Calculated properties

Within r2SCAN+U, Dy₂FeAsO₇ (space group Imma, #74) is found to have an OH* binding free energy ΔG_OH of 1.48 eV, an oxygen evolution overpotential η of 0.99 V and a free energy change from *OH to *O of 2.22 eV.